Simulation summary

crystal  case  method  remark  result
SiO2 on Si(001)  Si dangling bond (backed by three Si, a model of the Pb1 centre) with added CH3 (charge 0; 0.5 Å into the amorphous SiO2 from the interface; nearest its centre are C at 0.1 Å, H at 1.1 Å and H at 1.1 Å) in a stack  PBEsol on HSE06 geometries  atoms' shifts narrowly missed their lab check; one small model of the interface  initial-state Si 2p binding-energy shift caused by the defect (one atom 1.7 Å from the defect's centre) -0.12 eV; initial-state O 1s binding-energy shift caused by the defect (one atom 3.1 Å from the defect's centre) 0.02 eV; initial-state Si 2p binding-energy shift caused by the defect (one atom 3.1 Å from the defect's centre) -0.17 eV; initial-state O 1s binding-energy shift caused by the defect (mean over 2 atoms 3.2 Å from the defect's centre) 0.03 eV; initial-state O 1s binding-energy shift caused by the defect (one atom 3.4 Å from the defect's centre) 0.04 eV; initial-state Si 2p binding-energy shift caused by the defect (one atom 3.4 Å from the defect's centre, the lower in value of 2 sorts there) -0.06 eV
Si₃N₄/Si(001) interface  interstitial H (charge +1; 2.2 Å into the Si from the interface; nearest its centre are H at 0.0 Å, Si at 1.6 Å and Si at 1.8 Å) in a stack  PBEsol on HSE06 geometries  atoms' shifts narrowly missed their lab check; one small model of the interface  initial-state Si 2p binding-energy shift caused by the defect (one atom 3.2 Å from the defect's centre, the 2nd highest in value of 3 sorts there) 0.32 eV; initial-state Si 2p binding-energy shift caused by the defect (one atom 3.2 Å from the defect's centre, the highest in value of 3 sorts there) 0.47 eV; initial-state Si 2p binding-energy shift caused by the defect (one atom 3.3 Å from the defect's centre) 0.52 eV; initial-state Si 2p binding-energy shift caused by the defect (one atom 3.5 Å from the defect's centre) 0.31 eV; initial-state Si 2p binding-energy shift caused by the defect (one atom 3.6 Å from the defect's centre) 0.32 eV; initial-state N 1s binding-energy shift caused by the defect (one atom 3.6 Å from the defect's centre) 0.34 eV
nitrided SiO₂ film on the polar 4H-SiC surfaces  interstitial H (charge -1; 2.1 Å into the amorphous SiO2 from the interface at the Si face (0001) of 4H-SiC; nearest its centre are H at 0.0 Å, Si at 1.5 Å and H at 1.9 Å) in a stack  PBEsol on HSE06 geometries  atoms' shifts narrowly missed their lab check; one small model of the interface  initial-state Si 2p binding-energy shift caused by the defect (one atom 3.1 Å from the defect's centre) -0.40 eV; initial-state O 1s binding-energy shift caused by the defect (one atom 3.2 Å from the defect's centre) -1.30 eV; initial-state O 1s binding-energy shift caused by the defect (one atom 3.3 Å from the defect's centre) -0.43 eV; initial-state Si 2p binding-energy shift caused by the defect (one atom 3.4 Å from the defect's centre, the lower in value of 2 sorts there) -0.90 eV; initial-state Si 2p binding-energy shift caused by the defect (one atom 3.4 Å from the defect's centre, the higher in value of 2 sorts there) -0.38 eV; initial-state Si 2p binding-energy shift caused by the defect (one atom 3.5 Å from the defect's centre) -0.40 eV